compound & system & theory & remark & result \\
\hline
Sn at the metal/ceramic-type coincidence boundary joining Rh(111) to the Si-terminated (111) face of 3C-SiC & A = 0.75 nm² per solute, coincidence lattice of 4:3 surface meshes, azimuthal rotation 30°, SiC strained by 0.7% and 0.7% & RPBE & the same calculation in r2SCAN missed its lab check; an idealized interface, with no sites tried inside the SiC; the conductor would break within itself first & ΔW$_{sep}$ per solute atom (Rice-Wang), solute on the Rh fracture surface, negative for embrittlement -1.13 eV \\
Ru replacing Ti at the bcc Ta(110)/C54 TiSi$_{2}$(001) coincidence interface & interfacial solute concentration 1 atom per 1.18 nm², surface meshes matched 6:15, azimuthal rotation 10.7°, epitaxial strains in Ta of 1.6% and 0.2%, Miller indices for a < b < c & RPBE & the same calculation in r2SCAN missed its lab check; an idealized interface, with no sites tried inside the Ta; the conductor would break within itself first & change in Griffith work of interfacial separation per solute atom (Rice-Wang, negative if embrittling), solute on the TiSi$_{2}$ fracture surface -0.07 eV \\
N at the coincidence-site interface formed by Cu(111) and wurtzite-type AlN(0001) with Al termination & A = 0.72 nm² per solute, coincidence lattice of 13:9 surface meshes, azimuthal rotation 13.9°, AlN strained by -2.2% and -2.2% & RPBE & the same calculation in r2SCAN missed its lab check; an idealized interface, with no sites tried inside the AlN; the conductor would break within itself first; includes a transfer of charge that parted faces wouldn't have & change in Griffith work of interfacial separation per solute atom (Rice-Wang, negative if embrittling), solute on the AlN fracture surface -2.33 eV \\
substitutional Ru (for Al) at the NiAl(110)‖BLG coincidence interface & interfacial area of 1.04 nm² per solute, 9:20 surface-cell matching, rotated 30°, strains of 0.8% and -1.2% applied to the graphene & RPBE+D4 & the same calculation in r2SCAN missed its lab check; an idealized interface, with no sites tried inside the graphene & change in Griffith work of interfacial separation per solute atom (Rice-Wang, negative if embrittling), solute on the NiAl fracture surface -0.01 eV \\
interfacial Ge in the Cu(111)/N-TaN(0001) coincidence interface (N-terminated TaN, WC structure type) & A = 0.66 nm² per solute, coincidence lattice of 4:3 surface meshes, azimuthal rotation 30°, TaN strained by -0.6% and -0.6% & RPBE & the same calculation in r2SCAN missed its lab check; an idealized interface, with no sites tried inside the TaN; the fracture surfaces are metastable & ΔW$_{sep}$ per solute atom (Rice-Wang), solute on the Cu fracture surface, negative for embrittlement -0.56 eV \\
interfacial Zr in the Rh(111)/Ta-TaN(0001) coincidence interface (Ta-terminated TaN, WC structure type) & A = 1.00 nm² per solute, coincidence lattice of 16:13 surface meshes, azimuthal rotation 13.9°, TaN strained by 1.5% and 1.5% & RPBE & the same calculation in r2SCAN missed its lab check; an idealized interface, with no sites tried inside the TaN; the conductor would break within itself first & change in Griffith work of interfacial separation per solute atom (Rice-Wang, negative if embrittling), solute on the TaN fracture surface 2.00 eV \\
P at the coincidence interface of Ru(0001) with Ti(0001) & one solute atom per 1.01 nm², matched at 16:13 surface cells, rotated by 13.9°, Ti strained by 2.2% and 2.2% & RPBE & the same calculation in r2SCAN missed its lab check; an idealized interface, with no sites tried inside the Ti; a lower structure may exist; the conductor would break within itself first & ΔW$_{sep}$ per solute atom (Rice-Wang), solute on the Ti fracture surface, negative for embrittlement -0.96 eV \\
NiAl (CsCl prototype), Σ5 (210)[001] symmetric tilt GB, P on Al site & one solute per 0.73 nm² of boundary area & GGA-PBEsol & not checked against measurements & effect of solute on work of separation, per solute atom, Rice-Wang (positive = cohesion-enhancing, negative = embrittling), ground-state solute site on either fracture surface -0.85 eV \\
Ni segregated to the coincidence interface between Mo(110) and TiN(001) & A = 0.84 nm² per solute, coincidence lattice of 12:10 surface meshes, azimuthal rotation 26.2°, TiN strained by -1.9% and -4.1% & r²SCAN & this method missed its lab check; an idealized interface, with no sites tried inside the TiN; the fracture surfaces are metastable & change in Griffith work of interfacial separation per solute atom (Rice-Wang, negative if embrittling), solute on the TiN fracture surface 3.14 eV; change in work of separation per unit area, solute on the TiN fracture surface 0.60 J/m2 \\
Ge at the coincidence interface of Cu(111) with Si-terminated 3C-SiC(111) & one solute atom per 0.72 nm², matched at 13:9 surface cells, rotated by 13.9°, SiC strained by -1.4% and -1.4% & GGA-PBEsol & the same calculation in r2SCAN missed its lab check; an idealized interface, with no sites tried inside the SiC; the conductor would break within itself first & ΔW$_{sep}$ per solute atom (Rice-Wang), solute on the Cu fracture surface, negative for embrittlement -0.43 eV \\
C at the Σ11 (332)[1-10] symmetric tilt grain boundary in bcc W & one solute atom per 0.94 nm² & GGA-PBEsol & only its sign in r2SCAN was checked against measurements & Rice-Wang change in work of separation per solute atom, solute left in its as-cleaved position (negative if embrittling) 0.79 eV \\
Ti substituting for Al at the Σ11 (113)[1-10] symmetric tilt grain boundary in L12 Al3Sc & one solute atom per 1.11 nm² & r²SCAN & not checked against measurements & effect of solute on work of separation, per solute atom, Rice-Wang (positive = cohesion-enhancing, negative = embrittling), ground-state solute site on either fracture surface 0.28 eV; change in work of separation per area, solute in the most favourable surface site on either side of the fracture 0.04 J/m2; energy to transfer the solute from a substitutional site in bulk Al$_{3}$Sc to its most stable site on either fracture surface -0.01 eV \\
Ir segregant at the N-terminated Cu(111)/TiN(111) coincidence interface & A = 0.66 nm² per solute, coincidence lattice of 4:3 surface meshes, azimuthal rotation 30°, TiN strained by -2.4% and -2.4% & GGA-PBEsol & the same calculation in r2SCAN missed its lab check; an idealized interface, with no sites tried inside the TiN & ΔW$_{sep}$ per solute atom (Rice-Wang), solute on the Cu fracture surface, negative for embrittlement 0.15 eV \\
(113) twin boundary of C54 TiSi$_{2}$ with an interstitial H atom & A = 0.72 nm² per solute, unit cell set with c > b > a & GGA-PBEsol & not checked against measurements; the fracture surfaces are metastable & effect of solute on work of separation, per solute atom, Rice-Wang (positive = cohesion-enhancing, negative = embrittling), ground-state solute site on either fracture surface -0.94 eV \\
Mg substituting for Al at the coincidence interface of Al-terminated θ-CuAl2(001) with two sheets of graphene & one solute atom per 1.08 nm², matched at 3:20 surface cells, rotated by 15°, graphene strained by 3.5% and -0.4% & RPBE+D4 & the same calculation in r2SCAN missed its lab check; an idealized interface, with no sites tried inside the graphene; its dispersion energy is unsure; its electronic state is unsure & segregation-induced change in the ideal work of separation per solute atom left on the graphene side (Rice-Wang, negative = embrittling) 2.34 eV \\
Ta segregant at the N-terminated Ir(111)/TiN(111) coincidence interface & A = 1.02 nm² per solute, coincidence lattice of 16:13 surface meshes, azimuthal rotation 13.9°, TiN strained by 0.8% and 0.8% & GGA-PBEsol & the same calculation in r2SCAN missed its lab check; an idealized interface, with no sites tried inside the TiN & ΔW$_{sep}$ per solute atom (Rice-Wang), solute on the Ir fracture surface, negative for embrittlement 0.62 eV \\
IrAl(110)/α-quartz SiO$_{2}$(0001) CSL heterointerface (O-terminated SiO$_{2}$) with interstitial C & A = 1.27 nm² per solute, coincidence lattice of 10:6 surface meshes, azimuthal rotation 0°, SiO$_{2}$ strained by 1.4% and -0.6% & RPBE & the same calculation in r2SCAN missed its lab check; an idealized interface, with no sites tried inside the SiO2; the partner has distorted; the conductor would break within itself first; the fracture surfaces are metastable; the bare oxygen-rich face may have a lower form & change in Griffith work of interfacial separation per solute atom (Rice-Wang, negative if embrittling), solute on the IrAl fracture surface 0.51 eV \\
Mn at the Ir(111)/α-quartz SiO$_{2}$(0001) coincidence interface with O-terminated SiO$_{2}$ & A = 0.83 nm² per solute, coincidence lattice of 13:4 surface meshes, azimuthal rotation 13.9°, SiO$_{2}$ strained by -0.4% and -0.4% & r²SCAN & this method missed its lab check; an idealized interface, with no sites tried inside the SiO2; the partner has distorted; the fracture surfaces are metastable; the bare oxygen-rich face may have a lower form & ΔW$_{sep}$ per solute atom (Rice-Wang), solute on the Ir fracture surface, negative for embrittlement 1.40 eV; change in the Griffith work of interfacial separation due to the solute (solute on the Ir fracture surface) 0.27 J/m2 \\
interstitial C at the Si-terminated CoSi$_{2}$(111)/Ti(0001) coincidence interface & one impurity atom per 0.86 nm², near-coincidence match of 7:12 surface cells, in-plane rotation 10.9°, misfit accommodated by straining the titanium -2.2% and -2.2% & r²SCAN & this method missed its lab check; an idealized interface, with no sites tried inside the Ti; the partner has distorted; it's nearly two separate defects in one place; the fracture surfaces are metastable; the host has moments that may be an artifact; the interface was relaxed in a higher electronic state; the conductor would break within itself first & change in Griffith work of interfacial separation per solute atom (Rice-Wang, negative if embrittling), solute on the CoSi$_{2}$ fracture surface 3.39 eV; change in work of separation per unit area, solute on the CoSi$_{2}$ fracture surface 0.63 J/m2 \\
In solute atom at the [1$\bar{1}$0]-axis Σ11 symmetric tilt CSL boundary on the (332) plane of fcc Cu & one solute per 1.20 nm² of boundary area & GGA-PBEsol & only its sign in r2SCAN was checked against measurements & Rice-Wang change in work of separation per solute atom, solute left in its as-cleaved position (negative if embrittling) -0.50 eV \\
interstitial C at the IrAl(110)/Ta-terminated WC-type TaN(0001) interface & A = 1.14 nm² per solute, coincidence lattice of 9:16 surface meshes, azimuthal rotation 5.9°, TaN strained by -0.4% and -4.2% & GGA-PBEsol & the same calculation in r2SCAN missed its lab check; an idealized interface, with no sites tried inside the TaN; the conductor would break within itself first & change in Griffith work of interfacial separation per solute atom (Rice-Wang, negative if embrittling), solute on the IrAl fracture surface 0.69 eV \\
O at the Cu(111)/β-Si$_{3}$N$_{4}$(0001) coincidence interface & A = 0.50 nm² per solute, coincidence lattice of 9:1 surface meshes, azimuthal rotation 0°, Si$_{3}$N$_{4}$ strained by -0.3% and -0.3% & RPBE & the same calculation in r2SCAN missed its lab check; an idealized interface, with no sites tried inside the Si3N4; the fracture surfaces are metastable; the conductor would break within itself first; includes a transfer of charge that parted faces wouldn't have & change in Griffith work of interfacial separation per solute atom (Rice-Wang, negative if embrittling), solute on the Si$_{3}$N$_{4}$ fracture surface 1.47 eV \\
Ni at the Ru(0001)/N-terminated WC-type TaN(0001) coincidence interface & A = 1.01 nm² per solute, coincidence lattice of 16:13 surface meshes, azimuthal rotation 13.9°, TaN strained by 2.2% and 2.2% & r²SCAN & this method missed its lab check; an idealized interface, with no sites tried inside the TaN; the fracture surfaces are metastable & ΔW$_{sep}$ per solute atom (Rice-Wang), solute on the Ru fracture surface, negative for embrittlement 0.16 eV; change in the Griffith work of interfacial separation due to the solute (solute on the Ru fracture surface) 0.03 J/m2 \\
arsenic at the Σ19 (116)[1$\bar{1}$0] symmetric tilt boundary of body-centered cubic Mo & one solute per 0.61 nm² of boundary area & r²SCAN & only its sign was checked against measurements & effect of solute on work of separation, per solute atom, Rice-Wang (positive = cohesion-enhancing, negative = embrittling), ground-state solute site on either fracture surface -1.56 eV; change in work of separation per area, solute in the most favourable surface site on either side of the fracture -0.41 J/m2 \\